DFT results

crystal  case  functional  remark  intrinsic-atomic-orbital (IAO) charge of Al (ground state) [e]
a-Al$_2$O$_3$ on SnO(001)  Al atom (bonded to 4 O at 1.74 to 1.81 Å; 5.7 Å into the amorphous Al2O3 from the interface) in a stack  HSE06 on HSE06+D3(BJ) geometries  one small model of the interface  1.36